formula; case; functional; remark; log10 θ_eq of the intact molecule at 250 °C, neglecting reactions
amorphous SiO2 with 4.1 OH per nm²; "tetrakis(dimethylamido)hafnium adsorbed on a full inhibitor layer of HCOOH (bound by HCOOH + OH* → CHO2* + H2O; 4.1 per nm²), 1.45 nm² cell, gas at 10 Pa"; transition-state theory on r2SCAN+rVV10; "not checked against measurements; one patch of a glass that a learned potential made; the slab has a lower form; with estimated vibrations"; -10.4